[r²SCAN+rVV10] CuBa2SbI2 in No. 160: net moment = 0.00 μB per atom
[r2SCAN] Cu3PtH in No. 221: volume = 10.4 Å³ per atom